Calculated properties

HSE06 predicts that the (Nb(Zr) + Cl(O)) complex in monoclinic ZrO2 (charge 0, spin 1, on the O site with 3 Zr at a mean 2.09 Å, about C1 symmetry) has a summed spin population Σρ(Cl) of 0.05 electrons, a summed spin population Σρ(Nb) of 1.44 electrons, a summed spin population Σρ(O) of 0.39 electrons and a summed spin population Σρ(Zr) of 0.12 electrons.